DFT results

* 4H-SiC in P63mc, P on Si's site next to vanadium (V, which isn't a vacancy) on Si's site, 4H polytype, charge 0, spin 1, on the quasi-cubic site of Si and the quasi-cubic site of Si, about C1 symmetry, nucleus: P with 4 C at 1.76 to 1.83 Å, part of the defect, 3.11 Å from the atom with the most spin: r2SCAN on HSE06 geometries (remark: the isotropic part lacks core polarization) ³¹P Fermi contact hyperfine constant 66.2 MHz, axial hyperfine parameter b of phosphorus-31 (with A∥ = a + 2b) 2.51 MHz